First-principles data

AlCr<sub>5</sub>Se<sub>8</sub> (space group F-43m); r²SCAN; electric field gradient V<sub>zz</sub> at Al 0.00 ×10²¹ V/m²
TiNi<sub>5</sub>Ga<sub>2</sub> (space group I4/mmm); r²SCAN; maximum ρλ over the transport axes 26.7 ×10⁻¹⁶ Ω m²
La<sub>10</sub>MgTi<sub>7</sub>O<sub>30</sub> (space group P3); r²SCAN; average electron effective mass 3.50 m0
K<sub>3</sub>Sc<sub>2</sub>MoO<sub>6</sub> (space group C2/m); r²SCAN+U; 3p-projected electron count per K site in the occupied bands 5.9; occupied K 3p band centre relative to the VBM -13.77 eV; 3d-projected electron count per Sc site in the occupied bands 1.2; occupied Sc 3d band centre relative to the VBM -3.48 eV; 4d-projected electron count per Mo site in the occupied bands 4.1; occupied Mo 4d band centre relative to the VBM -2.55 eV
La<sub>2</sub>CuZn (space group P4/mmm); r²SCAN; interband imaginary permittivity ε″ at 0.5 eV 63; interband imaginary permittivity ε″ at 0.75 eV 35; interband imaginary permittivity ε″ at 1 eV 23; interband imaginary permittivity ε″ at 1.25 eV 23; interband imaginary permittivity ε″ at 1.5 eV 22; interband imaginary permittivity ε″ at 2 eV 18
Sr<sub>2</sub>Cu(BO<sub>3</sub>)<sub>2</sub> (space group C2/m); r²SCAN; dE_g/dP 21.8 meV/GPa; computed volume deformation potential of the band gap a<sub>V</sub> -1.32 eV; computed hydrostatic deformation potential of the lowest direct gap (dE/d ln V) -1.22 eV; normalized volume derivative of the magnetic moment, (V/M)(dM/dV) 0.04; B 60.5 GPa
Y<sub>5</sub>MgSe<sub>6</sub> (space group C2/m); r²SCAN; ⟨q<sub>Bader</sub>⟩(Y) 1.68 e; ⟨q<sub>Bader</sub>⟩(Mg) 1.68 e; ⟨q<sub>Bader</sub>⟩(Se) -1.68 e
manganese metatitanate (space group Pnma); r²SCAN+U; single-crystal elastic constant C11 371 GPa; single-crystal elastic constant C12 126 GPa; single-crystal elastic constant C13 155 GPa; single-crystal elastic constant C22 359 GPa; single-crystal elastic constant C23 114 GPa; single-crystal elastic constant C33 333 GPa
C<sub>12</sub>H<sub>8</sub>CdI<sub>2</sub>N<sub>4</sub>O (space group P2<sub>1</sub>); r²SCAN+rVV10; G-modulus 4.0 GPa; elastic modulus 10.8 GPa; Poisson ratio (ν) 0.36; ρ<sub>calc</sub> 2.49 g/cc; B 12.2 GPa; universal anisotropy 6.1
ZnIBr (space group Ima2); r²SCAN+rVV10 shifted to the HSE06 gap; threshold energy for direct absorption of 1 per micrometer 4.59 eV; computed energy difference ΔE (absorption onset minus band gap) 0.07 eV; threshold energy for direct absorption of 10 per micrometer 5.03 eV; α at 589 nm (direct transitions only) 0.00 per μm; η<sub>max</sub> of an ideal 0.5 μm thick solar cell (direct transitions only) 0.0 %
Hf2Cr4Ge5 (space group Ibam); r²SCAN; ⟨q<sub>Bader</sub>⟩(Hf) 1.43 e; ⟨q<sub>Bader</sub>⟩(Cr) 0.63 e; ⟨q<sub>Bader</sub>⟩(Ge) -1.07 e
CaCo<sub>2</sub>SbN (space group Cmcm); r²SCAN; electric field gradient V<sub>zz</sub> at N -2.53 ×10²¹ V/m²; (V<sub>xx</sub> − V<sub>yy</sub>)/V<sub>zz</sub> at the N site 0.84; abs(C<sub>Q</sub>) for N 1.25 MHz; highest nuclear quadrupole resonance frequency of nitrogen 1.20 MHz
La<sub>4</sub>BiAs<sub>3</sub> (space group Pmmm); r²SCAN+rVV10; Drude plasma energy ħΩ_p 0.60 eV; root-mean-square Fermi velocity 3.19 ×10⁵ m/s; λ × ρ<sub>0</sub> 476 ×10⁻¹⁶ Ω m²; lowest plasma frequency ω<sub>p</sub> 0.56 eV; maximum plasma frequency 0.65 eV; ρλ product along the best axis 433 ×10⁻¹⁶ Ω m²
C<sub>26</sub>H<sub>28</sub>Cl<sub>2</sub>CuN<sub>4</sub>O<sub>8</sub> (space group P-1); r²SCAN+rVV10; E<sub>form</sub> -0.34 eV atom⁻¹
Mg<sub>2</sub>HfTaN<sub>4</sub> (space group P2/m); r²SCAN; ⟨q<sub>Bader</sub>⟩(Mg) 1.73 e; ⟨q<sub>Bader</sub>⟩(Hf) 2.28 e; ⟨q<sub>Bader</sub>⟩(Ta) 2.33 e; ⟨q<sub>Bader</sub>⟩(N) -2.02 e
BaPbCdBr6 (space group P-31c); r²SCAN+rVV10; 5p-projected electron count per Ba site in the occupied bands 6.0; occupied Ba 5p band centre relative to the VBM -11.60 eV; 6s-projected electron count per Pb site in the occupied bands 2.0; occupied Pb 6s band centre relative to the VBM -6.04 eV; 6p-projected electron count per Pb site in the occupied bands 1.4; 4d-projected electron count per Cd site in the occupied bands 10